Computed values

a calculation of the electrons' pair interaction (RPA screening on LDA's bands) gives cubic O6 Os2 Rb1 in No. 227 an electron-electron repulsion parameter μ of 0.20.